First-principles data

Formula, Case, Method, Remark, Result
clean (0001) face of Al2O3 in the alpha phase, "surface Al atom (bonded to 3 O, and to O of the adsorbate; 0.3 Å above the adsorbate-free surface's top heavy atom) beside intact adsorbed SiMe3(OMe), coverage 0.73 × 10¹⁴ cm⁻²", r2SCAN ΔSCF on r2SCAN+rVV10 geometries, "its lab check passed, but had no case like this; at best metastable, as a reacted form is lower", core-level Al 2p3/2 binding-energy shift (relative to the substrate's own line) -0.25 eV; initial-state part of the Al 2p3/2 shift (relative to the substrate's own line) -0.63 eV; final-state (screening) part of the Al 2p3/2 shift (relative to the substrate's own line) 0.38 eV
clean RuAl(110) slab, "Al atom (bonded to 3 Cl, and to 2 Ru and Al of the surface) of intact adsorbed AlCl3, coverage 1.00 × 10¹⁴ cm⁻²", RPBE ΔSCF on r2SCAN+rVV10 geometries, "its lab check passed, but had no case like this; at best metastable, as a reacted form is lower", core-level Al 2p3/2 binding-energy shift (relative to the substrate's own line) 2.16 eV
clean NiAl(110) slab, "surface Al atom (bonded to 6 Ni and 4 Al, and to N of the adsorbate; level with the adsorbate-free surface's top heavy atom; one of 2 alike) beside adsorbed atomic N, coverage 1.08 × 10¹⁴ cm⁻²", r2SCAN ΔSCF on r2SCAN+rVV10 geometries, "its lab check passed, but had no case like this; a bond of the surface opens", core-level Al 2p3/2 binding-energy shift (relative to the substrate's own line) 0.49 eV; initial-state part of the Al 2p3/2 shift (relative to the substrate's own line) 0.60 eV; final-state (screening) part of the Al 2p3/2 shift (relative to the substrate's own line) -0.11 eV
clean AlN(10-10) slab, "surface Al atom (bonded to 3 N, and to O of the adsorbate; 0.1 Å above the adsorbate-free surface's top heavy atom; one of 2 alike) beside reacted acetylacetone (enol) (split into C5H7O2 (on Al and N) and H (on N)), coverage 1.08 × 10¹⁴ cm⁻²", PBEsol ΔSCF on r2SCAN+rVV10 geometries, "its lab check passed, but had no case like this; other products may be lower", core-level Al 2p3/2 binding-energy shift (relative to the substrate's own line) 0.46 eV
amorphous SiO2 with a surface OH density of 4.1 nm⁻², "Al atom (bonded to H and 2 C, and to O of the surface) of intact adsorbed AlHMe2, coverage 0.69 × 10¹⁴ cm⁻²", PBEsol ΔSCF on r2SCAN+rVV10 geometries, "not checked against measurements; one small patch, and a learned potential made the glass; the surface is metastable, as it has a lower form; at best metastable, as a reacted form is lower", core-level Al 2p3/2 binding-energy shift (relative to Al bonded to H and 2 C in gaseous AlHMe2) -1.69 eV